Calculated properties

- BPd(010) surface (Cmcm), slab: large: r²SCAN DFT-r2SCAN CO adsorption energy -0.84 eV
- GeRu<sub>4</sub>Si<sub>3</sub>Zn(010) surface (Cmcm), slab: large: r²SCAN DFT-r2SCAN CO adsorption energy -0.66 eV
- Hf<sub>2</sub>O<sub>6</sub>Ti(311) surface (Pbcn): r²SCAN DFT-r2SCAN CO adsorption energy -0.74 eV, DFT-r2SCAN H<sub>2</sub>O adsorption energy -1.79 eV, r²SCAN relative adsorption energy ΔΔE_ads(CO − H<sub>2</sub>O) 1.05 eV
- C<sub>2</sub>Hf<sub>2</sub>NZr(0001) surface (P6<sub>3</sub>/mmc): r²SCAN DFT-r2SCAN CO adsorption energy -2.69 eV
- Au<sub>3</sub>Be<sub>2</sub>Cu<sub>6</sub>Zn<sub>4</sub>(13-2) surface (C2/m): r²SCAN DFT-r2SCAN CO adsorption energy -0.90 eV
- Cu<sub>5</sub>Sn<sub>4</sub> (C2), slab: large: r²SCAN (remark: −1.05 eV and −0.90 eV on other faces) DFT-r2SCAN CO adsorption energy -0.83 eV